At the r2SCAN+rVV10//rev-vdW-DF2 level, Hdmap adsorbed on Ni/Si-terminated NiSi(111) (Hdmap: 1-dimethylamino-2-propanol) (remark: the same calculation in rev-vdW-DF2 missed its lab check on binding energies) shows a harmonic free energy of adsorption at 10 Pa (200 °C) of -0.10 eV, a harmonic free energy of adsorption at 10 Pa (300 °C) of 0.18 eV and a harmonic free energy of adsorption at 10 Pa (400 °C) of 0.45 eV. According to transition-state theory on r2SCAN+rVV10, the reaction C6H15OSi* + H* → C6H16OSi at a full inhibitor layer of butyl(dimethylamino)dimethylsilane (bound by SiMe2(nBu)(NMe2) + H* → SiC6H15* + C2H7N; 2.5 per nm²) on a-HfO2 (6.7 OH/nm²) (1.19 nm² cell) (remark: this method missed its lab check on layers' densities and losses; one patch of a glass that a learned potential made; other bonds change too) has a Arrhenius activation energy of desorption of the gaseous product (250 °C) of 1.38 eV, a log10 of the prefactor of desorption of the gaseous product in s⁻¹ (250 °C) of 20.2 and a log10 of the rate constant of desorption of the gaseous product in s⁻¹ (250 °C) of 7.0.